Crystal; Symmetry; Functional; Result
PaScCl6; C2/m, No. 12; r2SCAN+rVV10; "mean Bader atomic volume of scandium 10.6 Å³; mean Bader atomic volume of protactinium 20.7 Å³; mean Bader atomic volume of chlorine 31.1 Å³"
Nb14IrPd; Cmmm; r²SCAN; "mean Bader atomic volume of niobium 17.0 Å³; mean Bader atomic volume of iridium 22.7 Å³; mean Bader atomic volume of palladium 19.5 Å³"
C7H16ClNO4; P2_1, No. 4; r2SCAN+rVV10; "mean Bader atomic volume of carbon 6.8 Å³; mean Bader atomic volume of hydrogen 4.7 Å³; mean Bader atomic volume of oxygen 16.1 Å³; mean Bader atomic volume of nitrogen 10.4 Å³; mean Bader atomic volume of chlorine 33.8 Å³"
ordered Sr0.5Ca0.5Ge2; F-43m, No. 216; r²SCAN; "mean Bader atomic volume of strontium 19.9 Å³; mean Bader atomic volume of calcium 15.5 Å³; mean Bader atomic volume of germanium 26.0 Å³"